Simulation summary

CoCuAl5 [R3m]
functional: EAM (force field)
remark: doubtful: it relaxed to a cell whose proportions differ from the given one's by over 8%
bulk elastic modulus: 92 GPa

Mo4ReS9Te [Cm]
functional: rVV10
E_form: -0.8 eV/atom

Zr3SiO [Cmcm], (100) surface, 5.2 Å film
functional: r2SCAN+SOC
work function: 3.3 eV

Pt5S4Se3Te3 [P1], neutral Se-site vacancy (V_Se) (site 1 of 3), 30-atom cell
functional: HISS
electronic DOS in a window of about ±0.4 eV centered on the Fermi energy: 0.145 states/eV per atom

Nb2WCN2 [P-6m2]
functional: OFR2
electronic DOS in a window of about ±0.2 eV centered on the Fermi energy: 0.261 states/eV per atom

LaNiO6At [P312], neutral At self-interstitial (At_i), 27-atom cell, from the pure elements
functional: r2SCAN
remark: doubtful
formation energy E_f: 4.6 eV

K2TlAsCl6 [R3], Sr on the K site (Sr_K) (site 1 of 2), 1 in 6
functional: LDA
remark: doubtful: it includes the strain energy of another functional's geometry
substitution energy: -0.6 eV

(11-20) YSc2Pd4Zn surface [R-3m], 6.8 Å film
functional: HISS
work function: 3.6 eV

anti-ThCr2Si2-type La2BiO2, Be on the Bi site (Be_Bi), 1 in 5
functional: r2SCAN
lattice parameter c: 13.92 Å
average distance from the impurity site to the 20 nearest atoms: 4.036 Å
relative change in volume per atom: -0.227 %

(100) HfAu5 surface [C2/m], 13.2 Å film
functional: HSE06
electronic DOS in a window of about ±0.2 eV centered on the Fermi energy: 0.364 states/eV per atom

NiRhF6 [R-3], O on the F site (O_F), 4.17% O
functional: HSE06
cell length a: 5.061 Å
lattice parameter c: 13.49 Å
average distance from the impurity site to the 2 nearest atoms: 1.880 Å
relative change in volume per atom: -0.377 %

MgCd7Se4Te4 [P3m1]
functional: r2SCAN0
calculated widest band gap in the vicinity of the Fermi level: 2.012 eV
calculated energy separation between the highest filled and lowest empty states: 2.012 eV